DFT results

At the DFT (r2SCAN) level, Cu$_6$IrO$_8$Cl (Fm$\bar{3}$m) shows a net magnetic moment of 0.00 μB per atom.

At the DFT (r2SCAN) level, Tl$_2$Cd$_2$Te$_3$ (C2/m) shows a density of 6.68 g/cm³, an energy above competing phases of 45 meV/atom and a cohesive energy of 2.30 eV/atom.

At the r2SCAN+U level, NiFe$_3$O$_5$F (Pna2$_1$) shows a net magnetic moment of 0.30 μB per atom.

At the HSEsol level, Cs2CuTaS4 (Fddd) shows a calculated band gap of 3.33 eV.

At the DFT-PBEsol level, CaEuAlO4 (I4mm) shows an energy to lift an f electron into the empty bands, in the Hubbard-I limit of 8.5 eV.

According to DFT (r2SCAN), Hf$_3$Nb$_2$Si$_3$ (P6$_3$/mcm) has a volume of 17.4 Å³ per atom.

According to r2SCAN+U, Rb$_5$Co$_2$F$_{12}$ (P$\bar{1}$) has a formation energy of -2.60 eV per atom.

At the r2SCANh level, LiTlS$_2$ (I$\bar{4}$2d) shows a volume of 23.6 Å³ per atom.

According to r2SCAN+U, MgCoMnF6 (Cmm2) has a formation energy of -3.05 eV per atom.

At the hybrid DFT (HSE06) level, PtTeCl (P$\bar{1}$) shows a calculated band gap of 1.05 eV.

According to hybrid DFT (HSE06), KAg$_3$HfSe$_4$ (P$\bar{4}$3m) has a volume of 30.8 Å³ per atom.

According to hybrid DFT (HSE06), Sr$_3$Lu$_2$O$_5$Br$_2$ (I4/mmm) has a calculated least direct gap of 4.83 eV, a density of 6.10 g/cm³ and an energy above competing phases of 63 meV/atom.